Calculated properties

When the (110) surface of NiCuAl2 (space group Fm-3m) (6.2 Å film) is calculated with DFT-r2SCAN, the DOS within ~0.2 eV of EF is 0.386 states/eV per atom.
We ran DFT-r2SCAN on a neutral missing platinum atom in Rh3Pt (space group Pm-3m) (32-atom cell) and found that its mean radial shift ⟨Δr⟩ of the defect's first neighbours (negative if inward) is -0.040 angstrom and its maximum host-atom displacement is 0.040 angstrom.
We ran DFT-PBEsol on Y2Mg3Si2 (space group P-1) and found that its DOS within ~0.4 eV of EF is 0.481 states/eV per atom.
We ran DSH+SOC on neutral tin on the hafnium site (next to 3 S and 3 Se) in Hf2SnS4Se2 (space group P3m1) (36-atom cell) and found that its computed largest energy gap near the Fermi level is 0.516 eV and its computed energy gap between occupied and unoccupied states is 0.516 eV.
When the (110) face of In2SbSe (space group P4/mmm) (11.9 Å film) is calculated with MACE-MPA-0 (machine-learned potential), the γ_surf is 0.2 J/m^2.
We ran DFT-r2SCAN on the (100) face of SrRuPF (space group P4/nmm) (10.0 Å film) and found that its DOS within ~0.2 eV of EF is 0.240 states/eV per atom.
We ran LAK on the (100) face of Cs2BaI4 (space group C2/m) (13.4 Å film) and found that its computed lowest direct bandgap is 4.154 eV.
We ran DFT-HSE06 on a neutral missing scandium atom (next to 5 Cl and 1 Ni) in Sc7NiCl12 (space group R-3) (40-atom cell, from the pure elements) (remark: doubtful: it includes the strain energy of another functional's geometry) and found that its defect formation energy is 2.1 eV.